Within transition-state theory on HSE06-D3(BJ)//r2SCAN+rVV10, the reaction O-H* + MoF6 → O-MoF5* + HF on aminated monoclinic HfO2(001), with 3.8 bridging NH2 and 3.8 bridging OH per nm² (1.06 nm² cell, gas at 10 Pa) (remark: not checked against measurements; the slab has a lower form) is found to have a k$_{B}$ T² d ln k$_{des}$/dT for the gaseous product at 250 °C of 0.53 eV and a log10 k$_{des}$ (k$_{des}$ in s⁻¹) for the gaseous product at 250 °C of 11.3.
Within transition-state theory on optB88-vdW//r2SCAN+rVV10, the reaction O-H* + Co(iPr-amd)2 → O-Co(iPr-amd)* + HiPr-amd (Co(iPr-amd)2 = bis(N,N'-diisopropylacetamidinato)cobalt) on methylated amorphous SiO2 (a model of SiOCH), with 2.8 Si-CH3 and 1.4 OH per nm² (1.45 nm² cell, gas at 10 Pa) (remark: not checked against measurements; one patch of a glass that a learned potential made; the slab may have a lower form) is found to have a k$_{B}$ T² d ln k$_{des}$/dT for the gaseous product at 250 °C of 1.17 eV and a log10 k$_{des}$ (k$_{des}$ in s⁻¹) for the gaseous product at 250 °C of 8.2.